Computed values

Calculations on the (1 0 0) Co3B surface in No. 62 (10.2 Å thick film) with DFT-PBEsol yield a total magnetic moment per atom of 0.88 μB/atom.
Calculations on the (1 0 1) Pt5Fe surface in No. 123 (8.0 Å thick film) with DFT (LDA) yield a total magnetic moment per atom of 0.62 μB/atom.